DFT results

Compound	Space group	Case	Theory	Remark	Result
magnesium silicide	Fm-3m, #225	uniaxially strained by -2.4% along [001]	DFT-r2SCAN	-	strain energy per atom 4.757 meV/atom; uniaxial stress (+ tensile, − compressive) -3.023 GPa
wurtzite BAs	P63mc	+1% biaxial strain in the (10-10) plane, other dimensions held	DFT-PBEsol	-	strain energy per atom 3.101 meV/atom; mean biaxial stress (tension positive) 3.642 GPa
t-selenium	-	(10-10)-plane biaxial strain: -3%, cell clamped out of plane	r2SCAN+D4	-	strain energy per atom 12.37 meV/atom; mean biaxial stress (tension positive) -2.436 GPa
Sn6Si3Ge	R3m, #160	+1% uniaxial deformation along [11-20], cell otherwise fixed	DFT-PBEsol	-	strain energy per atom 0.899 meV/atom; uniaxial stress (+ tensile, − compressive) 0.991 GPa
Ga2Ni3Mn	P-3m1, #164	biaxial ε_∥ = +1.5%, (0001) plane	HSEsol	doubtful	strain energy per atom 5.564 meV/atom; mean biaxial stress (tension positive) 5.042 GPa
Zn2CdTe3	Cc, #9	(001)-plane biaxial strain: +1.5%, cell clamped out of plane	DFT-PBEsol	-	strain energy per atom 4.550 meV/atom; mean biaxial stress (tension positive) 1.575 GPa
BiSbTe5	Cm, #8	-3% uniaxial deformation along [010], cell otherwise fixed	r2SCAN+D3(BJ)	-	strain energy per atom 7.231 meV/atom; uniaxial stress (+ tensile, − compressive) -2.136 GPa
tetragonal silver indium selenide	-	uniaxially strained by -4.5% along [110]	r2SCAN+D4	-	strain energy per atom 6.920 meV/atom; uniaxial stress (+ tensile, − compressive) -1.727 GPa
In5PAs4	I-4m2, #119	biaxial ε_∥ = +1.2%, (001) plane	DFT-r2SCAN	-	strain energy per atom 1.991 meV/atom; mean biaxial stress (tension positive) 0.940 GPa
Sn2CaS3	I4/mmm, #139	uniaxially strained by +1.5% along [100]	DFT-r2SCAN	-	strain energy per atom 1.177 meV/atom; uniaxial stress (+ tensile, − compressive) 1.150 GPa
Ag4SnSb	P4/mmm	+1.5% biaxial strain in the (110) plane	AM05	doubtful	strain energy per atom 3.463 meV/atom
SnSi6C	Pm, #6	(100)-plane biaxial strain: -2.25%, cell clamped out of plane	WC	-	strain energy per atom 14.85 meV/atom; mean biaxial stress (tension positive) -5.998 GPa
Ni2PdHfGe2	P4mm, #99	(001)-plane biaxial strain: +3%, cell clamped out of plane	DFT-PBEsol	-	strain energy per atom 23.82 meV/atom; mean biaxial stress (tension positive) 8.241 GPa
Bi2Ba2O2S3	C2/m, #12	biaxial ε_∥ = -1.5%, (100) plane	optB88-vdW	-	strain energy per atom 2.799 meV/atom; mean biaxial stress (tension positive) -1.189 GPa
ScAlN2	Pmmn	-1.5% uniaxial strain along [100]	AM05	-	strain energy per atom 3.290 meV/atom; uniaxial stress (+ tensile, − compressive) -7.321 GPa
Ga3Os	P4_2/mnm, #136	biaxial ε_∥ = -1.2%, (001) plane	PET-OMat-S (machine-learned potential)	-	strain energy per atom 3.266 meV/atom; mean biaxial stress (tension positive) -2.390 GPa
In4AsP3	Pm-3m, #221	uniaxially strained by -1% along [110]	PET-OMat-S (machine-learned potential)	-	strain energy per atom 0.492 meV/atom; uniaxial stress (+ tensile, − compressive) -0.730 GPa
SnPb2Se2Te	P-3m1, #164	biaxial ε_∥ = +1.5%, (10-10) plane	TM	-	strain energy per atom 2.782 meV/atom; mean biaxial stress (tension positive) 1.052 GPa
BaTa2As2O11	R-3m	+1.2% biaxial strain in the (11-20) plane	DFT-r2SCAN	-	strain energy per atom 2.036 meV/atom; mean biaxial stress (tension positive) 1.723 GPa
rock salt zinc oxide	-	uniaxially strained by +0.75% along [001]	SCAN+rVV10	-	strain energy per atom 0.197 meV/atom; uniaxial stress (+ tensile, − compressive) 0.793 GPa
ZnCdMg2O4	Cm, #8	biaxial ε_∥ = +0.5%, (001) plane	MACE-MPA-0+D3(BJ) (machine-learned potential)	-	strain energy per atom 0.268 meV/atom; mean biaxial stress (tension positive) 0.657 GPa
TlGaMgSe2Te2	C2, #5	sheared by +3% between the [001] and [010] axes	AM05	-	strain energy per atom 1.456 meV/atom; shear component of the stress tensor 0.502 GPa
perovskite lanthanum lutetium oxide	-	uniaxially strained by -2% along [100]	DFT-PBEsol	-	strain energy per atom 3.503 meV/atom; uniaxial stress (+ tensile, − compressive) -3.870 GPa
6H-silicon carbide	-	(10-10)-plane biaxial strain: +1%, cell clamped out of plane	GFN1-xTB (tight binding)	-	strain energy per atom 3.505 meV/atom; mean biaxial stress (tension positive) 4.874 GPa